At the r2SCAN level, an O atom (bonded to 3 In and 1 Zn; 2.76 Å from the defect) at an O vacancy holding one H (charge -1; as H on metal; the missing O was bonded to 3 In; nearest metals In at 1.7 Å, In at 1.9 Å, In at 2.2 Å, In at 3.3 Å and In at 3.7 Å) in amorphous oxide of In and Zn in the atomic ratio 2:1 (remark: not checked against measurements; a learned potential made the glass; it may ionize in a larger cell; metals trap two of the electrons, and in HSE06 such forms are almost never as stable as charge +1; without the cell's charged background, about 0.2 eV higher per unit of positive charge; with the core hole its sign may differ) shows an initial-state O 1s core-level binding energy shift relative to the O average in the defect-free film of 0.69 eV and an initial-state O 1s core-level shift (CLS) from the same atom's binding energy in the pristine structure of -0.09 eV.

According to r2SCAN, an O atom (bonded to 2 In and 2 Zn; 3.82 Å from the defect) at an O vacancy holding one H (charge -1; as H on metal; the missing O was bonded to 1 In and 3 Zn; nearest metals Zn at 1.5 Å, Zn at 1.9 Å, In at 2.2 Å, Zn at 2.7 Å and Zn at 2.9 Å) in amorphous In-Zn oxide (In:Zn = 1:3) (remark: not checked against measurements; a learned potential made the glass; it may ionize in a larger cell; metals trap two of the electrons, and in HSE06 such forms are almost never as stable as charge +1; without the cell's charged background, about 0.2 eV higher per unit of positive charge; with the core hole its sign may differ) has an initial-state O 1s core-level binding energy shift relative to the O average in the defect-free film of -0.60 eV and an initial-state O 1s core-level shift (CLS) from the same atom's binding energy in the pristine structure of 0.02 eV.

According to r2SCAN, an O atom (bonded to 2 In and 1 Ga; 2.76 Å from the defect) at an O vacancy holding one H (charge -1; as H on metal; the missing O was bonded to 1 In and 2 Ga; nearest metals In at 1.5 Å, Ga at 2.1 Å, Ga at 2.1 Å, In at 3.2 Å and Ga at 3.4 Å) in amorphous oxide of In and Ga in the atomic ratio 2:1 (remark: not checked against measurements; a learned potential made the glass; the structure isn't a minimum in HSE06; it may ionize in a larger cell; metals trap two of the electrons, and in HSE06 such forms are almost never as stable as charge +1; without the cell's charged background, about 0.2 eV higher per unit of positive charge; with the core hole its sign may differ) has an initial-state O 1s core-level binding energy shift relative to the O average in the defect-free film of -0.23 eV and an initial-state O 1s core-level shift (CLS) from the same atom's binding energy in the pristine structure of -0.06 eV.

At the r2SCAN level, an O atom (bonded to 2 In and 3 Zn; 3.89 Å from the defect) at interstitial H (charge -1; as a hydroxyl; nearest metals Zn at 2.7 Å, In at 2.7 Å, Zn at 2.8 Å, Zn at 3.1 Å and Zn at 3.1 Å) in amorphous oxide of In and Zn in the atomic ratio 1:2 (remark: not checked against measurements; a learned potential made the glass; it may ionize in a larger cell; metals trap two of the electrons, and in HSE06 such forms are almost never as stable as charge +1; includes a lasting rearrangement of the glass; without the cell's charged background, about 0.2 eV higher per unit of positive charge; with the core hole its sign may differ) shows an initial-state O 1s core-level binding energy shift relative to the O average in the defect-free film of 0.33 eV and an initial-state O 1s core-level shift (CLS) from the same atom's binding energy in the pristine structure of 0.01 eV.

According to r2SCAN, an O atom (bonded to 2 In, 1 Ga and 1 Zn; 3.79 Å from the defect) at interstitial H (charge +1; as a hydroxyl; nearest metals In at 2.5 Å, In at 2.6 Å, Ga at 2.9 Å, In at 3.2 Å and In at 3.5 Å) in low-density a-InGaZnO4 model with ρ = 5.53 g·cm⁻³ (remark: not checked against measurements; a learned potential made the glass; without the cell's charged background, about 0.2 eV higher per unit of positive charge; with the core hole its sign may differ) has an initial-state O 1s core-level binding energy shift relative to the O average in the defect-free film of 0.54 eV and an initial-state O 1s core-level shift (CLS) from the same atom's binding energy in the pristine structure of 0.24 eV.

At the r2SCAN level, an O atom (bonded to 2 Ga and 1 Zn; 2.79 Å from the defect) at an O vacancy holding one H (charge +1; as H on metal; the missing O was bonded to 2 Ga and 1 Zn; nearest metals Ga at 1.9 Å, Zn at 2.0 Å, Ga at 2.5 Å, Ga at 2.5 Å and Zn at 3.5 Å) in amorphous oxide of Ga and Zn in the atomic ratio 2:1 (remark: not checked against measurements; a learned potential made the glass; includes a lasting rearrangement of the glass; without the cell's charged background, about 0.2 eV higher per unit of positive charge; with the core hole its sign may differ) shows an initial-state O 1s core-level binding energy shift relative to the O average in the defect-free film of 0.08 eV and an initial-state O 1s core-level shift (CLS) from the same atom's binding energy in the pristine structure of 0.01 eV.

According to r2SCAN, an O atom (neighbours Zn at 1.95 Å (which has 5 O), Zn at 1.97 Å (4 O), Zn at 2.09 Å (4 O), In at 2.12 Å (5 O)) in amorphous mixed oxide of indium, gallium and zinc in the atomic proportions 1:4:1 (pristine structure from quench run 4) (remark: not checked against measurements; a learned potential made the glass) has an initial-state O 1s core-level binding energy shift relative to the O average in the defect-free film of -0.22 eV.

According to r2SCAN, an O atom (bonded to 2 In and 2 Zn; 3.61 Å from the defect) at interstitial H (charge -1; as a hydroxyl; nearest metals Zn at 2.6 Å, Zn at 2.6 Å, In at 2.6 Å, In at 2.8 Å and In at 2.8 Å) in amorphous mixed oxide of indium, gallium and zinc in the atomic proportions 2:1:3 (remark: not checked against measurements; a learned potential made the glass; it may ionize in a larger cell; metals trap two of the electrons, and in HSE06 such forms are almost never as stable as charge +1; includes a lasting rearrangement of the glass; without the cell's charged background, about 0.2 eV higher per unit of positive charge; with the core hole its sign may differ) has an initial-state O 1s core-level binding energy shift relative to the O average in the defect-free film of 0.17 eV and an initial-state O 1s core-level shift (CLS) from the same atom's binding energy in the pristine structure of 0.01 eV.

According to r2SCAN, an O atom (bonded to 4 In; 2.79 Å from the defect) at an O vacancy holding two H (charge 0; as two H on metals; the missing O was bonded to 2 In and 1 Zn; nearest metals Zn at 1.9 Å, In at 2.2 Å, In at 2.4 Å, Zn at 3.2 Å and In at 3.4 Å) in amorphous In-Zn oxide (In:Zn = 5:1) (remark: not checked against measurements; a learned potential made the glass; the structure isn't a minimum in HSE06; with the core hole its sign may differ) has an initial-state O 1s core-level binding energy shift relative to the O average in the defect-free film of 0.20 eV and an initial-state O 1s core-level shift (CLS) from the same atom's binding energy in the pristine structure of 0.18 eV.

According to r2SCAN, an O atom (bonded to 3 Ga; 2.66 Å from the defect) at an O vacancy (charge 0; the missing O was bonded to 3 Ga; nearest metals Ga at 1.3 Å, Ga at 1.4 Å, Ga at 3.0 Å, Ga at 3.2 Å and Ga at 3.5 Å) in amorphous oxide of Ga and Zn in the atomic ratio 5:1 (remark: not checked against measurements; a learned potential made the glass; includes a lasting rearrangement of the glass; with the core hole its sign may differ) has an initial-state O 1s core-level binding energy shift relative to the O average in the defect-free film of 0.95 eV and an initial-state O 1s core-level shift (CLS) from the same atom's binding energy in the pristine structure of -0.29 eV.

According to r2SCAN, an O atom (bonded to 2 In and 2 Zn; 3.41 Å from the defect) at interstitial H (charge +1; as a hydroxyl; nearest metals Zn at 2.4 Å, Ga at 2.5 Å, In at 2.7 Å, In at 2.7 Å and In at 3.0 Å) in amorphous mixed oxide of indium, gallium and zinc in the atomic proportions 5:1:6 (remark: not checked against measurements; a learned potential made the glass; includes a lasting rearrangement of the glass; without the cell's charged background, about 0.2 eV higher per unit of positive charge; with the core hole its sign may differ) has an initial-state O 1s core-level binding energy shift relative to the O average in the defect-free film of 0.45 eV and an initial-state O 1s core-level shift (CLS) from the same atom's binding energy in the pristine structure of 0.12 eV.

According to r2SCAN, an O atom (bonded to 2 Ga and 1 Zn; 3.38 Å from the defect) at interstitial H (charge -1; as H on metal; nearest metals Zn at 1.6 Å, Zn at 1.8 Å, Ga at 2.9 Å, Zn at 3.2 Å and Zn at 3.3 Å) in amorphous oxide of Ga and Zn in the atomic ratio 1:1 (remark: not checked against measurements; a learned potential made the glass; usually not the lowest form at this charge; without the cell's charged background, about 0.2 eV higher per unit of positive charge; with the core hole its sign may differ) has an initial-state O 1s core-level binding energy shift relative to the O average in the defect-free film of 0.44 eV and an initial-state O 1s core-level shift (CLS) from the same atom's binding energy in the pristine structure of 0.15 eV.